First-principles data

Q: What does LDA give for wurtzite AlSb [P63mc]?
A: The shear modulus (Hill average) is 31.45 GPa, the Young's modulus (Hill average) is 79.59 GPa, the elastic constant C11 is 103.0 GPa, the elastic constant C12 is 37.71 GPa and the elastic constant C13 is 26.98 GPa.
Experimentally, AlSb (F-43m) has a Young's modulus of 83 GPa (polycrystal, 298 K). Experimentally, AlSb (zincblende, F-43m) has a shear modulus of 31.1 GPa (isotropic polycrystal average).